Simulation summary

According to r²SCAN molecular dynamics, the recoil ejection of SiH3 from the surface of Si(111), with one H on each top Si atom, then modified (added H: 5.2 per nm²) (kick along the outward normal to the group SiH3 as a whole, which has 1 Si-Si bond to the surface and whose Si lies 0.55 Å below the highest atom, 1.15 nm² cell at 0 K) (remark: not checked against measurements) has an estimated asymptotic outward kinetic energy of SiH3 for an initial recoil energy of 3.931 eV of 0.17 eV and an estimated asymptotic outward kinetic energy of SiH3 for an initial recoil energy of 4.395 eV of 0.75 eV.
At the PBEsol ΔSCF on r²SCAN+rVV10 geometries level, an O atom (bonded to C) of intact adsorbed tricarbonyl(2,3-dimethylbutadiene)ruthenium on hydroxylated m-HfO2(-111) slab with 2.3 singly coordinated and 2.3 bridge-bonded OH groups per nm² of surface (coverage 0.76 per nm²) (remark: not checked against measurements) shows a core-level O 1s binding-energy shift (relative to O bonded to C in gaseous Ru(dmbd)(CO)3) of 0.08 eV.
At the DD-RSH-CAM level, interstitial Ru in rutile TiO2 [P42/mnm] shows a nearest-neighbour distance dNN of Ru (neighbour: O), charge +6 of 1.81 Å, a nearest-neighbour distance dNN of Ru (neighbour: O), charge +5 of 1.86 Å, a nearest-neighbour distance dNN of Ru (neighbour: O), charge +4 of 1.87 Å, a nearest-neighbour distance dNN of Ru (neighbour: O), charge +3 of 1.97 Å, a nearest-neighbour distance dNN of Ru (neighbour: O), charge +2 of 1.99 Å and a nearest-neighbour distance dNN of Ru (neighbour: O), charge +1 of 1.99 Å.
According to transition-state theory on r²SCAN+rVV10, one H2O molecule in a-Si:H supercell of composition H12Si108 (hydrogen atomic fraction 10%) (at one cell's bottleneck, in a ring of 16 Si atoms, centred 1.42 Å from the nearest atom of the undisturbed glass, closest contact H to H 1.39 Å) (remark: not checked against measurements; a learned potential made the glass; may hold only below about 10^4 Pa; for the intact gas, which may also react with the glass; one of the path's saddles is unconfirmed, so the barrier may be too low; uncertain by an order of magnitude or more; a real film may be far more permeable) has a base-10 logarithm of the gas permeability of that cell in mol/(m·s·Pa) at 25 °C in the dilute limit of -33.0.
According to rev-vdW-DF2//r²SCAN+rVV10, atomic F adsorbed on fluorinated hexagonal La2O3(0001), with 15.0 F per nm² (coverage 0.83 per nm²) (remark: not checked against measurements; one of several forms of this termination; the surface is metastable, as it has a lower form; a bond of the surface opens) has an adsorption energy, negative when adsorption is favourable of -3.21 eV and an E(adsorbate/surface) − E(surface) − ½E(F2) of -2.03 eV.
At the LAK on r²SCAN geometries level, a Ga atom (bonded to 4 O; 3.02 Å from the defect) at interstitial H (charge +1; as a hydroxyl; nearest metals Zn at 2.5 Å, In at 2.8 Å, In at 2.8 Å, Ga at 3.0 Å and In at 3.1 Å) in a-InGaZnO4 (cooling rate 270 K/ps) (remark: such values missed their lab check; a learned potential made the glass) shows a ⁷¹Ga C_Q of -14.1 MHz.
According to HSE06 on r²SCAN geometries, an In atom (bonded to 5 O; 3.58 Å from the defect) at an O vacancy (charge +2; the missing O was bonded to 2 In and 2 Zn; nearest metals Zn at 1.9 Å, In at 2.2 Å, In at 2.3 Å, Zn at 2.5 Å and In at 3.6 Å) in amorphous In-Ga-Zn oxide (In:Ga:Zn = 3:1:2) (remark: such values missed their lab check, which had only other elements; a learned potential made the glass) has a C_Q(¹¹⁵In) of 274 MHz.
According to r2SCAN, rhombohedral InGaZnO4 (R3m) with Lu substituting for 11.1% of the In (1.4×10²¹ dopants per cm³) (crystal with Ga and Zn in separate layers, periodic array of neutral dopants, at the undoped r2SCAN lattice) (remark: not checked against measurements) has a mean linear strain ε_lin if the fixed-cell constraint were released of 0.060 %, a relative change in lattice parameter c on relaxing the cell of -0.175 %, a linear strain transverse to c on releasing the cell constraint of 0.177 %, a solute lattice expansion coefficient (linear strain per solute number density) of 0.44 Å^3 and a theoretical Eg(strained) − Eg(unstrained) for the dopant-induced lattice strain alone of -0.001 eV.
At the CCSD(T)//ωB97X-D3(BJ) level, the gas-phase EI fragmentation BBrI2 + e⁻ → [BI2]⁺ + Br + 2e⁻ (remark: not checked against measurements) shows a 0 K thermochemical threshold energy of 10.88 eV.
According to HSE06 (partly with r²SCAN force constants) + T-matrix and Boltzmann transport, S on C's site in 4H-SiC [P63mc] (4H polytype, hexagonal (h) C site, neutral, 1e20 defects/cm³, averaged over directions) (remark: the same calculation in r2SCAN missed its lab check; from a small supercell, whose images affect the defect strongly) has a κ_lat at 300 K with boundary scattering (L = 20 nm) of 24.9 W/m-K, a κ_lat at 300 K with boundary scattering (L = 100 nm) of 54.7 W/m-K and a κ_lat at 300 K with boundary scattering (L = 1000 nm) of 117 W/m-K.
According to r²SCAN+rVV10, sulfur vacancy in free-standing single-layer 2H-MoS2 has a stable charge state at midgap Fermi level of 0.00 e.
At the PBEsol level, Zn_{i} diffusion in alpha-gallium(III) nitride (path: the lowest for long-range travel within one plane, charge +2) (remark: a rival form or path lies close; not checked against measurements) shows a pressure derivative of the migration barrier, dE_m/dP of 3.9 Å^3, a rate of change of the diffusion barrier with equibiaxial tensile strain in the (001) plane of -47 meV/%, a minimum strain derivative of the migration barrier over orientations, uniaxial stress along [100] (tensile strain positive) of -48 meV/% and a maximum strain derivative of the migration barrier over orientations, uniaxial stress along [100] (tensile strain positive) of 33 meV/%.